First-principles data

When Cr3CAs (space group Cmcm, orthorhombic) is calculated with r²SCAN, the mean net atomic charge of Cr from Bader analysis is 0.96 e, the mean net atomic charge of C from Bader analysis is -1.66 e and the mean net atomic charge of As from Bader analysis is -1.23 e.
We ran r2SCAN+rVV10 on SrEuCl4 (space group P4/mmm, tetragonal) and found that its mean net atomic charge of Sr from Bader analysis is 1.65 e, its mean net atomic charge of Eu from Bader analysis is 1.61 e and its mean net atomic charge of Cl from Bader analysis is -0.82 e.
When Sr2Au3Sn (space group Pmm2, orthorhombic) is calculated with r²SCAN, the mean net atomic charge of Sr from Bader analysis is 1.44 e, the mean net atomic charge of Au from Bader analysis is -0.89 e and the mean net atomic charge of Sn from Bader analysis is -0.20 e.
When Sr6Ag16N (space group Im-3m) is calculated with r²SCAN, the mean net atomic charge of Sr from Bader analysis is 1.38 e, the mean net atomic charge of Ag from Bader analysis is -0.39 e and the mean net atomic charge of N from Bader analysis is -2.03 e.
We ran r2SCAN+rVV10 on C10H16N2O4 (space group P2_1/c, monoclinic) and found that its mean net atomic charge of C from Bader analysis is 0.55 e, its mean net atomic charge of H from Bader analysis is 0.13 e, its mean net atomic charge of O from Bader analysis is -1.24 e and its mean net atomic charge of N from Bader analysis is -1.31 e.
When barium phosphide (Ba3P2) (space group I-42d, tetragonal) is calculated with r2SCAN+rVV10, the mean net atomic charge of Ba from Bader analysis is 1.25 e and the mean net atomic charge of P from Bader analysis is -1.88 e.
We ran r²SCAN on aluminum (Al) (space group I4/mmm, tetragonal) and found that its mean net atomic charge of Al from Bader analysis is 0.00 e.
When Ag3UI2F6 (space group C2/m, monoclinic) is calculated with r2SCAN+U, the mean net atomic charge of Ag from Bader analysis is 0.50 e, the mean net atomic charge of U from Bader analysis is 3.14 e, the mean net atomic charge of I from Bader analysis is -0.25 e and the mean net atomic charge of F from Bader analysis is -0.69 e.
When plutonium tetrachloride (PuCl4) (space group Cmmm, orthorhombic) is calculated with r2SCAN+rVV10, the mean net atomic charge of Pu from Bader analysis is 2.24 e and the mean net atomic charge of Cl from Bader analysis is -0.56 e.
When C12H28B10Si2 (space group C2/m) is calculated with r2SCAN+rVV10, the mean net atomic charge of Si from Bader analysis is 2.96 e, the mean net atomic charge of B from Bader analysis is 0.93 e, the mean net atomic charge of C from Bader analysis is -0.82 e and the mean net atomic charge of H from Bader analysis is -0.19 e.
When ScRuPdAl (space group Pmmm) is calculated with r²SCAN, the mean net atomic charge of Sc from Bader analysis is 1.55 e, the mean net atomic charge of Ru from Bader analysis is -1.59 e, the mean net atomic charge of Pd from Bader analysis is -1.48 e and the mean net atomic charge of Al from Bader analysis is 1.52 e.
When bismuth oxysulfide (Bi2O2S) (space group I4/mmm, tetragonal) is calculated with r²SCAN, the mean net atomic charge of Bi from Bader analysis is 1.81 e, the mean net atomic charge of O from Bader analysis is -1.24 e and the mean net atomic charge of S from Bader analysis is -1.15 e.
When YNpO4(OH)2 (space group P-1, triclinic) is calculated with r²SCAN, the mean net atomic charge of Y from Bader analysis is 2.34 e, the mean net atomic charge of Np from Bader analysis is 3.00 e, the mean net atomic charge of O from Bader analysis is -1.09 e and the mean net atomic charge of H from Bader analysis is 0.60 e.
When CaLa2TiO6 (space group R-3, rhombohedral) is calculated with r²SCAN, the mean net atomic charge of Ca from Bader analysis is 1.54 e, the mean net atomic charge of La from Bader analysis is 2.12 e, the mean net atomic charge of Ti from Bader analysis is 2.34 e and the mean net atomic charge of O from Bader analysis is -1.35 e.
When Ca5Au4Ge (space group P4/mmm) is calculated with r²SCAN, the mean net atomic charge of Ca from Bader analysis is 1.38 e, the mean net atomic charge of Au from Bader analysis is -1.37 e and the mean net atomic charge of Ge from Bader analysis is -1.43 e.
When C10H6Cl6N2Zn (space group P-4b2, tetragonal) is calculated with r2SCAN+rVV10, the mean net atomic charge of Zn from Bader analysis is 1.25 e, the mean net atomic charge of C from Bader analysis is 0.27 e, the mean net atomic charge of N from Bader analysis is -1.32 e, the mean net atomic charge of H from Bader analysis is 0.14 e and the mean net atomic charge of Cl from Bader analysis is -0.37 e.
We ran r²SCAN on In(SH)S (space group Pmn2_1, orthorhombic) and found that its mean net atomic charge of In from Bader analysis is 1.46 e, its mean net atomic charge of H from Bader analysis is 0.12 e and its mean net atomic charge of S from Bader analysis is -0.79 e.
We ran r²SCAN on K3PdH3 (space group P42/mnm) and found that its mean net atomic charge of K from Bader analysis is 0.78 e, its mean net atomic charge of Pd from Bader analysis is -0.62 e and its mean net atomic charge of H from Bader analysis is -0.57 e.
When Hf(SO4)2 (space group Pnma) is calculated with r²SCAN, the mean net atomic charge of Hf from Bader analysis is 2.91 e, the mean net atomic charge of S from Bader analysis is 4.17 e and the mean net atomic charge of O from Bader analysis is -1.41 e.
When LaY2ScO (space group P4/mmm, tetragonal) is calculated with r²SCAN, the mean net atomic charge of La from Bader analysis is 0.34 e, the mean net atomic charge of Y from Bader analysis is 0.69 e, the mean net atomic charge of Sc from Bader analysis is -0.18 e and the mean net atomic charge of O from Bader analysis is -1.55 e.
When Hf2V2Rh (space group I4/mmm, tetragonal) is calculated with r²SCAN, the mean net atomic charge of Hf from Bader analysis is 1.04 e, the mean net atomic charge of V from Bader analysis is -0.17 e and the mean net atomic charge of Rh from Bader analysis is -1.75 e.
When C14H20Br2O2 (space group P2_1/c, monoclinic) is calculated with r2SCAN+rVV10, the mean net atomic charge of C from Bader analysis is 0.15 e, the mean net atomic charge of H from Bader analysis is 0.02 e, the mean net atomic charge of O from Bader analysis is -1.16 e and the mean net atomic charge of Br from Bader analysis is -0.05 e.
When Zr3Ni6Ge5 (space group Pmmn, orthorhombic) is calculated with r²SCAN, the mean net atomic charge of Zr from Bader analysis is 1.66 e, the mean net atomic charge of Ni from Bader analysis is -0.41 e and the mean net atomic charge of Ge from Bader analysis is -0.50 e.
We ran r²SCAN on PtAuIn2 (space group P-3m1, trigonal) and found that its mean net atomic charge of Pt from Bader analysis is -0.94 e, its mean net atomic charge of Au from Bader analysis is -0.68 e and its mean net atomic charge of In from Bader analysis is 0.81 e.